DFT results

PBE+D2 gives AgAlN4Si2 (#82) an electron band mass of 0.33 m₀. DFT (PBEsol) gives AlGa2InO6 (#8) (+0.8% (001) biaxial strain) a unit-cell parameter a of 12.63 Å, a lattice parameter b of 3.135 Å, a c of 5.877 Å, a density ρ of 5.525 g/cm3, a nearest-neighbor distance averaged over all atoms of 1.860 Å and a shortest Al–X distance (X in the first shell) of 1.761 Å. SevenNet-0 (machine-learned potential) gives HfO6Sn2Ti (#107) a V/N of 14.1 Å³/atom. revPBE gives HfO6Pb2Sr (#225) a calculated E_g of 0.00 eV.